Calculated properties

Task: estimate the HSE06 result for rhombohedral Sr2LaTaO6 [R-3, rhombohedral].
Answer: K0 131 GPa

Q: What does PET-OMat-S+D3(BJ) (machine-learned potential) give for orthorhombic ordered Cd0.75Mg0.25S0.5Te0.5 [Pmm2, orthorhombic] (-1.6% (100) biaxial strain)?
A: The elastic strain energy is 3.245 meV/atom and the avg. in-plane stress (+ = tension) is -1.097 GPa.

Q: What does BEEF-vdW give for monoclinic Co3NiGe4 [C2/m, monoclinic]?
A: The calculated band gap Eg is 0.0 eV.

Task: estimate the DD-RSH-CAM result for tetragonal TaVP2O10 [P4mm, tetragonal] (pressurized to 6 GPa).
Answer: calculated minimum direct band gap 4.568 eV and median energy of optical transitions 10.34 eV

Q: What does PBEsol give for Ti3Ag3Au [Cmmm] (-1.6% biaxial strain in the (010) plane)?
A: The first-shell Au bond distance (max.) is 3.262 angstrom and the strain component in the direction normal to (010) is 2.063 %.

Q: What does r²SCAN give for LaAgSbF [P4/nmm] (-3% uniaxial strain along [001])?
A: The mean lateral strain ε_lat is 1.000 %.

Task: estimate the MACE-MPA-0 (machine-learned potential) result for tetragonal CrNi6Sb [P4/mmm, tetragonal] (+1.6% [110] uniaxial strain).
Answer: atomic volume 12 Å^3/atom

Task: estimate the r²SCAN result for monoclinic Mg2CuF8 [C2/m, monoclinic].
Answer: highest spin moment of any atom 0.585 μ_B

Q: What does r²SCAN give for tetragonal Nb2TiMo [P4/mmm, tetragonal] (+0.5% [001] uniaxial strain)?
A: The a-axis lattice constant is 3.209 angstrom, the c lattice constant is 6.660 angstrom, the ρ_calc is 7.983 g cm⁻³, the nearest-neighbor distance averaged over all atoms is 2.788 angstrom, the minimum distance from Ti to its nearest neighbors is 2.870 angstrom and the first-shell Ti bond distance (max.) is 3.330 angstrom.

Q: What does PET-MAD-S 1.6 (machine-learned potential) give for Ca6SnSiNF [F-43m]?
A: The K0 is 50 GPa.

Task: estimate the G0W0+BSE result for NaF5 [I41/amd] (at 20 GPa).
Answer: median energy of optical transitions 1.764 eV

Task: estimate the LDA result for trigonal Hf3S2Te4 [P3m1, trigonal] (remark: doubtful: it includes the strain energy of another functional's geometry).
Answer: E_form -1.1 eV per atom

Q: What does HSE06 give for rutile vanadium dioxide (remark: doubtful: the run may have ended in a false, metastable or unconverged electronic or spin state)?
A: The highest spin moment of any atom is 0.891 μ_B.

Task: estimate the PET-OMat-S (machine-learned potential) result for cubic TaCo7 [Fm-3m, cubic].
Answer: polycrystalline P-wave velocity 5.251 km/s, transverse sound velocity vt of the polycrystalline aggregate 2.857 km/s and θD from elastic constants 419.4 K

Q: What does r²SCAN give for orthorhombic ordered Hf2Fe2CuRhAl0.5In1.5 [Fmm2, orthorhombic] (remark: not the ground state)?
A: The ρ_calc is 10.80 g cm⁻³, the nearest-neighbor distance averaged over all atoms is 2.671 angstrom, the a-axis lattice constant is 8.893 angstrom, the lattice constant b is 8.920 angstrom, the c lattice constant is 12.73 angstrom and the ⟨d⟩ from the Cu site to its 14 NNs is 2.918 angstrom.

Task: estimate the MACE-MPA-0 (machine-learned potential) result for orthorhombic Co4Pd3Ru [Immm, orthorhombic].
Answer: K0 189 GPa

Q: What does HSE06 give for triclinic ordered Mg0.8Zn0.2S0.2Se0.8 [P1, triclinic] (-2% [001] uniaxial strain)?
A: The calculated minimum direct band gap is 3.455 eV, the hole effective mass (harmonic mean over directions) is 0.572 m0, the elastic strain energy is 1.773 meV/atom and the uniaxial stress (tension positive) is -1.077 GPa.

Task: estimate the PET-MAD-S 1.6+D3(BJ) (machine-learned potential) result for triclinic BaSi7P10 [P1, triclinic].
Answer: E_form -0.4 eV per atom

Q: What does PBEsol give for Ag3Sn2Sb [P4/mmm] (on the lattice of Cu3Sn2Sb)?
A: The reflectivity at 589 nm is 76.23 %, the k at 589 nm is 5.145, the real part of the complex refractive index at 193 nm is 0.879 and the k at 193 nm is 1.985.

Q: What does SOGGA give for C20H16Br4FeS8Se8 [P-1] (-1% uniaxial strain along [010])?
A: The average DOS within approximately ±0.4 eV of the Fermi level is 0.127 states/eV per atom, the spin polarization near EF is -43.91 % and the highest spin moment of any atom is 3.609 μ_B.

Q: What does PET-OMat-S (machine-learned potential) give for cubic Na2LiNiH6 [Fm-3m, cubic]?
A: The atomic volume is 9 Å^3/atom.

Task: estimate the optB88-vdW result for orthorhombic CsLuCdS3 [Cmcm, orthorhombic].
Answer: calculated minimum direct band gap 2.553 eV

Q: What does r²SCAN give for monoclinic copper germanium telluride [Cc, monoclinic]?
A: The E_form is -0.1 eV per atom.
Experimentally, Cu2GeTe3 (phase not stated) has a formation enthalpy of -92 kJ/mol (298 K, EMF).

Task: estimate the r²SCAN result for Mg3Al2O6 [R3m].
Answer: atomic volume 10 Å^3/atom